Simulation summary

Crystal & Space group & Theory & Result \\
\hline
triclinic Cu4Hg2Si2S4Te3Se & #1 & DFT-HSE06 & mean distance from Te to its 4 nearest neighbours 2.622 Å \\
monoclinic Sn2GeTe3Se & #8 & DFT-PBEsol & mean distance from Te to its 4 nearest neighbours 2.995 Å; mean distance from Se to its 4 nearest neighbours 2.785 Å \\